{"formula": "Tc2Al", "sg": "I4/mmm", "case": "(110) surface", "xc": "r2SCAN", "work function [eV]": 4.68}
{"formula": "MoTeSe", "sg": "P-3m1", "case": "(0001) surface", "xc": "HSE06, as a correction to r2SCAN+rVV10", "ionization energy (HSE06) [eV]": 5.09, "EA (HSE06) [eV]": 4.43}
{"formula": "ordered Ga₀.₇₅Al₀.₂₅N", "sg": "Pm, #6", "xc": "LDA", "calculated band gap [eV]": 2.62, "lab value": "Ga0.75Al0.25N (alloy, amorphous): optical gap = 4.1 eV (film, from transmission cutoff near 300 nm, UV-visible transmission)"}
{"formula": "corundum-type Ti₂O₃(0001) surface", "xc": "r2SCAN", "work function [eV]": 3.37, "lab value": "Ti2O3 (R-3c): work function = 3.9 eV (single crystal, (10-12) face, UHV cleaved)"}